Computed values

Cl2Co, 2D sheet
functional: LDA
magnetic moment: 1.00 μB/atom

C15 Co2Hf
functional: PBE
remark: doubtful
magnetic moment: 0.46 μB/atom

NiBr2, sheet, two layers, turned 180°, Br over Br
functional: PBE+D3(BJ)
magnetic moment: 0.67 μB/atom

CoFeMnNi (space group Pmmn), 1/1 superlattice
functional: PBEsol
magnetic moment: 1.91 μB/atom
experiment: CoFeMnNi (fcc, Fm-3m): saturation moment per atom 0.19 μB (as-cast, not at 0 K)

Te2V, 2D sheet, bilayer, parallel stacking, Te over Te
functional: rev-vdW-DF2
magnetic moment: 0.32 μB/atom

Co4IrPdPt2 (space group P2/c), 2/2 superlattice
functional: PBE
magnetic moment: 1.07 μB/atom

Eu2STe (space group P4/mmm)
functional: PBE
magnetic moment: 3.50 μB/atom

CrNi3 (space group Pmmn)
functional: PBE
remark: not the ground state
magnetic moment: 0.24 μB/atom

AlCdCuMn (space group P4mm)
functional: PBEsol
magnetic moment: 0.65 μB/atom

Co3GeSi (space group P-6m2), 1/1 superlattice
functional: PBE
magnetic moment: 0.36 μB/atom

Cr2N2NbRu (space group P4mm)
functional: PBE
magnetic moment: 0.09 μB/atom

CoFe3MnNi3 (space group Amm2), 1/1 superlattice
functional: PBEsol
magnetic moment: 1.90 μB/atom